Compound; Case; Method; Remark; √(C_33^D/ρ) [km/s]
wurtzite ZnO with 8.33% Ca on the cation sublattice; (0001)-oriented film at 0% biaxial strain, single Zn44Ca4O48 special quasirandom structure; DFT (r2SCAN); not checked against measurements; 6.22